Computed values

| compound | system | method | remark | net s spin on the atom (in its PAW sphere) [electrons] |
|---|---|---|---|---|
| low-density non-crystalline InGaZnO4 (mass density 4.75 g/cm³) | H atom (neighbours Zn at 1.76 Å (which has 3 O), Zn at 1.78 Å (4 O); nearest O at 2.26 and 2.35 Å) with the most spin in its sphere at interstitial H (charge 0; as H on metal; nearest metals Zn at 1.8 Å, Zn at 1.8 Å, In at 2.7 Å, Ga at 2.9 Å and In at 3.1 Å) | LAK on r2SCAN geometries | a learned potential made the glass; the structure isn't a minimum in HSE06; this form is never the stable one in HSE06 | 0.186 |